Simulation summary

MACE-MPA-0+D3(BJ) (machine-learned potential) predicts that a neutral indium monovacancy (site 3 of 6) in AlIn6As2Sb5 in Cm, No. 8 (vs. pure elements, 42 atoms/cell) has an E_form of 0.97 eV.